Calculated properties

With r2SCAN, we obtain for Sn6Co4Ba (space group I-42m) an absolute local spin moment on Co including SOC of 0.63 μ_B and a total spin moment (SOC included) of 1.99 μB per formula unit.
Calculations on Pt2Fe (space group C2/m) with r2SCAN yield an absolute local spin moment on Fe including SOC of 3.39 μ_B, an absolute local spin moment on Pt including SOC of 0.36 μ_B and a total spin moment (SOC included) of 4.00 μB per formula unit.
With r2SCAN, we obtain for MnCuTl2S4 (space group Fddd) an absolute local spin moment on Mn including SOC of 1.97 μ_B.
With r2SCAN, we obtain for Ir4RuMn (space group Pmmm) an absolute local spin moment on Mn including SOC of 3.39 μ_B.
With r²SCAN+rVV10, we obtain for TiNp2Rb2S6 (space group C2/m) an absolute local spin moment on Np including SOC of 3.22 μ_B, an absolute local spin moment on Ti including SOC of 0.66 μ_B and a total spin moment (SOC included) of 7.73 μB per formula unit.
With r²SCAN+U, we obtain for NpRb3Ge2O8 (space group C2/m) an absolute local spin moment on Np including SOC of 1.69 μ_B and a total spin moment (SOC included) of 1.88 μB per formula unit.
Calculations on InMnFrF6 (space group Imma) with r²SCAN+U yield an absolute local spin moment on Mn including SOC of 4.20 μ_B.
Calculations on HgNaF4 (space group C2/m) with r2SCAN yield an absolute local spin moment on Hg including SOC of 0.32 μ_B and an absolute local spin moment on F including SOC of 0.16 μ_B.
With r²SCAN+U, we obtain for UTl3Br6 (space group P2_1/c) an absolute local spin moment on U including SOC of 2.67 μ_B and a total spin moment (SOC included) of 2.90 μB per formula unit.
With r²SCAN+U, we obtain for NpNa3Br6 (space group P2_1/c) an absolute local spin moment on Np including SOC of 3.64 μ_B and a total spin moment (SOC included) of 3.88 μB per formula unit.
With r2SCAN, we obtain for RhPt12Cu3 (space group P4/mmm) an absolute local spin moment on Rh including SOC of 0.83 μ_B and a total spin moment (SOC included) of 1.87 μB per formula unit.
With r²SCAN+rVV10, we obtain for Rb3CeBi2Se6 (space group C2/m) an absolute local spin moment on Ce including SOC of 1.01 μ_B and a total spin moment (SOC included) of 0.99 μB per formula unit.
With r2SCAN, we obtain for CaPuO2I (space group P21/m) an absolute local spin moment on Pu including SOC of 4.00 μ_B.
Calculations on CuPt15Cr4 (space group P4/mmm) with r2SCAN yield an absolute local spin moment on Cr including SOC of 3.19 μ_B.
With r²SCAN+U, we obtain for SnHfFe2O6 (space group P1) an absolute local spin moment on Fe including SOC of 3.39 μ_B.
Calculations on bixbyite-type Yb2S3 with r²SCAN+rVV10 yield an absolute local spin moment on Yb including SOC of 0.67 μ_B and a total spin moment (SOC included) of 0.89 μB per formula unit.
Calculations on BaCu2Te2O6Cl2 (space group P2_1) with r2SCAN yield an absolute local spin moment on Cu including SOC of 0.65 μ_B.
Calculations on Cs2CeNp2Se6 (space group C2/m) with r²SCAN+rVV10 yield an absolute local spin moment on Ce including SOC of 0.70 μ_B, an absolute local spin moment on Np including SOC of 3.39 μ_B and a total spin moment (SOC included) of 7.73 μB per formula unit.
Calculations on V2UTlO8 (space group P-3m1) with r²SCAN+U yield an absolute local spin moment on U including SOC of 0.83 μ_B and a total spin moment (SOC included) of 0.93 μB per formula unit.
Calculations on Ir3MnV2 (space group Cmmm) with r2SCAN yield an absolute local spin moment on V including SOC of 1.00 μ_B, an absolute local spin moment on Mn including SOC of 3.37 μ_B and a total spin moment (SOC included) of 1.33 μB per formula unit.
Calculations on C15 Fe2Np (space group Fd-3m) with r2SCAN yield an absolute local spin moment on Np including SOC of 3.70 μ_B, an absolute local spin moment on Fe including SOC of 2.48 μ_B and a total spin moment (SOC included) of 0.22 μB per formula unit.
Calculations on PtCo2 (space group Pnma) with r2SCAN yield an absolute local spin moment on Co including SOC of 2.09 μ_B, an absolute local spin moment on Pt including SOC of 0.35 μ_B and a total spin moment (SOC included) of 4.26 μB per formula unit.
Calculations on FeHgO3 (space group P2_1/m) with r²SCAN+U+rVV10 yield an absolute local spin moment on Fe including SOC of 3.50 μ_B.
With r²SCAN+rVV10, we obtain for PaSrK2Se4 (space group P2/m) an absolute local spin moment on Pa including SOC of 0.90 μ_B.
Calculations on PuK2Cl4F2 (space group P-1) with r²SCAN+U yield an absolute local spin moment on Pu including SOC of 3.32 μ_B and a total spin moment (SOC included) of 3.86 μB per formula unit.
With r²SCAN+rVV10, we obtain for UHg3Te2Cl6 (space group P2_1/c) an absolute local spin moment on U including SOC of 1.76 μ_B and a total spin moment (SOC included) of 1.89 μB per formula unit.
Calculations on CrPd3Au4 (space group Immm) with r2SCAN yield an absolute local spin moment on Cr including SOC of 3.57 μ_B.
With r²SCAN+rVV10, we obtain for UBa4S6 (space group R-3c) an absolute local spin moment on U including SOC of 1.78 μ_B.
Calculations on Co2Y2Te (space group P6_3/mmc) with r2SCAN yield an absolute local spin moment on Co including SOC of 1.66 μ_B.
Calculations on Fr3Cm(PO4)2 (space group P-3m1) with r2SCAN yield a Cm-site μ_spin magnitude (incl. SO coupling) of 6.26 μ_B.
Calculations on IrLi2Na3O6 (space group C2/m) with r2SCAN yield an absolute local spin moment on Ir including SOC of 0.72 μ_B and a total spin moment (SOC included) of 1.86 μB per formula unit.
Calculations on SnPtGd (space group Pnma) with r2SCAN yield an absolute local spin moment on Gd including SOC of 7.06 μ_B.